Computed values

| Compound | Functional | ΔZPVE on adsorption [eV] | net Bader charge of the adsorbate [e] | Work function change upon adsorption at one adsorbate per 1.11 nm² [eV] | Maximum harmonic vibrational wavenumber of the adsorbate [cm⁻¹] |
|---|---|---|---|---|---|
| BHBr<sub>2</sub> on Mo(321) | rev-vdW-DF2 | -0.01 | -0.86 | -0.08 | 2029 |